Computed values

- freestanding HfO2 membrane with (001) faces and 12 cation layers, derived from the polar oIII polymorph (Pca2_1), polar axis c, 1×2 cell, with 1 × (O²⁻ added on the positive face and O²⁻ taken off on the negative face) per 52 Å² cell: PBEsol on r²SCAN+rVV10 geometries (remark: not checked against measurements) surface energy (mean of both faces) 1.94 J/m^2, relative energy ΔE referenced to monoclinic P21/c bulk 324.5 meV per cation, E_rel of the parent crystal (reference: bulk monoclinic P21/c) 60.0 meV per cation, vacuum level on the side the polarization points toward minus that on the opposite side -0.01 eV
- freestanding ZrO2 membrane with (110) faces and 8 cation layers, derived from the polar oIII polymorph (Pca2_1), polar axis c, with 3 NH3 taken up on each face per 37 Å² cell: one-shot HSE06 on r²SCAN+rVV10 orbitals and geometries (remark: not checked against measurements) surface energy (mean of both faces, relative to the crystal and free NH3 at 0 K) 0.32 J/m^2, energy above the monoclinic bulk (space group P21/c), with NH3 referenced to the free molecule at 0 K 156.0 meV per cation, E_rel of the parent crystal (reference: bulk monoclinic P21/c) 62.4 meV per cation, mean NH3 uptake energy per molecule, relative to the adsorbate-free film (negative if downhill) -0.935 eV
- substrate-free Hf0.5Zr0.5O2 film 6 cation layers thick, cut parallel to the (001) plane of the antipolar Pbca crystal, indexed on a 10.0 × 5.2 × 5.1 Å cell, Hf and Zr in alternate planes, at -3% biaxial strain, bare: LDA on r²SCAN+rVV10 geometries (remark: not checked against measurements) surface energy (mean of both faces, relative to the equally strained crystal) 2.04 J/m^2, formation energy from unstrained monoclinic (P21/c) bulk 594.9 meV per cation, E_rel of the parent bulk at equal strain (ref. unstrained bulk m-phase, P21/c) 72.1 meV per cation, absolute electrostatic potential energy difference between the vacuum regions on either side of the slab 0.00 eV